Computed values

r2SCAN gives an O atom (bonded to 3 In; 2.83 Å from the defect) at an O vacancy (charge +2; the missing O was bonded to 3 In and 1 Ga; nearest metals In at 2.2 Å, In at 2.3 Å, Ga at 2.3 Å, In at 2.7 Å and In at 3.4 Å) in melt-quenched amorphous InGaZnO₄ (quench rate 270 K/ps) (remark: such values missed their lab check; a learned potential made the glass; the structure isn't a minimum in HSE06) a C_Q (e²qQ/h) of ¹⁷O of 3.77 MHz and an asymmetry parameter of the nuclear quadrupole interaction of 0.42.